{"compound": "gaseous CoCl2(PH3)", "method": "PBE0-D3(BJ)", "BS-doublet energy relative to the quartet state [kJ mol⁻¹]": 57.5}
{"compound": "gaseous VI2", "method": "PBE0-D3(BJ)", "BS-doublet energy relative to the quartet state [kJ mol⁻¹]": 81.7}